Computed values

Crystal	System	Functional	Remark	Bader charge of Sr (at the start of migration) [e]	Net spin moment (at the start of migration) [μB]	Distance from Sr to its nearest atom (at the start of migration) [Å]	Strain energy of the glass (at the start of migration) [eV]
interstitial Sr in amorphous BN with sp²-hybridized bonding	charge state +2, averaged over cells	r2SCAN meta-GGA	the glass is a bond-switching model	1.65	0.0	2.54	-0.73